DFT results

a three-coordinated Si dangling-bond site (all three neighbours O) near the interface of SiO2 on a Si(001) substrate, interface model 3 (3.6 Å into the amorphous SiO2 from interface 2, total charge 0, reaction: Si• + H2 → Si-H + H) was studied in LC-ωPBE (remark: one path at one site in one model; the same calculation in HSE06 missed its lab check), where its energy of the initial state relative to the neutral dangling bond alone and H2 in the gas equals 0.04 eV, its energy of the transition state relative to the neutral dangling bond alone and H2 in the gas equals 0.56 eV, its energy of the final state relative to the neutral dangling bond alone and H2 in the gas equals 0.29 eV and its reaction energy from separated reactants to separated products equals 0.26 eV.